| Formula | Symmetry | Case | Functional | Density of states at the Fermi level [states/(eV atom)] |
|---|---|---|---|---|
| NiAl | Pm-3m, No. 221 | free-standing 1.73 nm thick (111) film, 21 atomic planes, top and bottom surfaces terminated by aluminum | RPBE on rescaled r²SCAN geometries | 0.531 |